Computed values

At the HSE06 hybrid DFT level, a (110)-oriented slab of MgC2 (magnesium acetylide) (ca. 14 Å thick, outermost carbon exchanged for germanium) shows an ionization potential (IP) of 5.9 eV. At the DFT (PBEsol) level, the (11-20) surface of In3Al2PSb4 (R3m) (6.6 Å film) shows an ionization potential (IP) of 4.9 eV. At the r2SCAN meta-GGA level, the (100) surface of As1 Ga1 In2 P2 (I-4m2, No. 119) (4.1 Å thick film) shows an ionization potential (IP) of 5.3 eV. At the r2SCAN meta-GGA level, a sheet of MnS2 shows an ionization potential (IP) of 6.0 eV. At the vdW-DF3-opt1 level, the (110) surface of Pb4SnSeTe4 (I4mm) (12.7 Å film) shows an ionization potential (IP) of 4.6 eV. According to SOGGA, a 2D slab of GeTe (germanium telluride) (remark: doubtful) has an ionization potential (IP) of 5.3 eV. According to HSE06 hybrid DFT, a (11-20)-oriented slab of Cl6 Cr1 Rb1 V1 (ca. 9 Å thick, outermost chlorine exchanged for iodine) has an ionization potential (IP) of 6.2 eV. At the DFT (PBEsol) level, the (101) surface of Br4 Cl2 Pd1 Rb2 (I4/mmm, No. 139) (5.9 Å thick film) shows an ionization potential (IP) of 6.1 eV. According to DFT (PBEsol), the (100) surface of Bi1 O5 Rb1 Sr2 (Immm, No. 71) (6.3 Å thick film) has an ionization potential (IP) of 4.2 eV. At the N12-SX level, the (11-20) surface of Cd3ZnS2Te2 (P3m1) (6.4 Å film) shows an ionization potential (IP) of 6.0 eV. According to mTASK, the (010) surface of Sr2ZrO4 (Pbam) (5.1 Å film) has an ionization potential (IP) of 3.7 eV. At the r2SCAN meta-GGA level, the (010) surface of Cd1 Cu2 S1 Se3 Si1 (Cm, No. 8) (11.9 Å thick film) shows an ionization potential (IP) of 5.6 eV. At the r2SCAN+rVV10 level, a 2D slab of F8 Ge2 Sn1 (C2/m, No. 12) (3 layers thick) shows an ionization potential (IP) of 7.4 eV. At the HLE16 level, the (010) surface of La1 Ni1 S3 Sc1 (P2_1/m, No. 11) (3.7 Å thick film) shows an ionization potential (IP) of 5.6 eV. According to r2SCAN meta-GGA, the (010) surface of CaBiS2Br (C2/m) (8.0 Å film) has an ionization potential (IP) of 6.0 eV. At the r2SCAN meta-GGA level, the (010) surface of Bi2 I1 In1 S4 (C2/m, No. 12) (9.8 Å thick film) shows an ionization potential (IP) of 5.9 eV. According to HSE06 hybrid DFT, a 2D slab of GeO (germanium monoxide) (Imm2, No. 44) (4 layers thick) has an ionization potential (IP) of 6.2 eV. At the vdW-DF-C09 level, a 2D slab of Sb1 Sc1 Se3 (P2_1/m, No. 11) (2 layers thick) shows an ionization potential (IP) of 5.4 eV. At the HSE06+D3(BJ) level, a 2D slab of O5 Se1 U1 (P2_1/m, No. 11) (2 layers thick) shows an ionization potential (IP) of 8.1 eV. At the r2SCAN meta-GGA level, the (001) surface of monoclinic zirconia (P2_1/c, No. 14) (10.4 Å thick film) shows an ionization potential (IP) of 7.3 eV. At the vdW-DF3-opt1 level, the (001) surface of Bi1 Ca2 F1 (P2_1/c, No. 14) (6.9 Å thick film) shows an ionization potential (IP) of 3.6 eV. According to HSE06 hybrid DFT, the (100) surface of As1 F5 Fr2 O1 (I4mm, No. 107) (9.5 Å thick film) has an ionization potential (IP) of 6.9 eV. According to DFT (PBEsol), a (11-20)-oriented slab of Mg2 Pb1 S3 (film thickness ~8 Å, plane indexed on the ordered lattice) has an ionization potential (IP) of 4.8 eV. According to r2SCAN meta-GGA, the (11-20) surface of Cd3 Hg1 S5 Zn1 (R3m, No. 160) (6.1 Å thick film) has an ionization potential (IP) of 6.1 eV. At the r2SCAN+D3(BJ) level, a 2D slab of Mo2 S3 Se1 (Pmc2_1, No. 26) (3 layers thick) (remark: doubtful) shows an ionization potential (IP) of 5.9 eV. According to HISS, the (110) surface of CsPSSe2 (Immm) (11.4 Å film) has an ionization potential (IP) of 5.9 eV. According to HSE06 hybrid DFT, the (10-10) surface of BaHfS3 (barium hafnium sulfide) (R-3c, No. 167) (6.1 Å thick film) has an ionization potential (IP) of 6.3 eV. At the SOGGA level, a neutral In-on-Ga antisite (site 1 of 5) in a sheet of InGa5TeSe5 (36-atom cell) (remark: doubtful) shows an ionization potential (IP) of 5.4 eV. According to DFT (PBEsol), the (10-10) surface of Cd1 Se4 Sn3 (R-3m, No. 166) (3.6 Å thick film) has an ionization potential (IP) of 4.5 eV. According to HISS+SOC, the (010) surface of As2 B4 P1 Sb1 (Cm, No. 8) (8.5 Å thick film) has an ionization potential (IP) of 5.9 eV. According to rVV10, the (11-20) surface of Li1 P1 Sr1 (P6_3/mmc, No. 194) (10.9 Å thick film) has an ionization potential (IP) of 3.6 eV. At the DFT-LDA level, a 2D slab of Se6 Sn2 Te1 shows an ionization potential (IP) of 5.8 eV.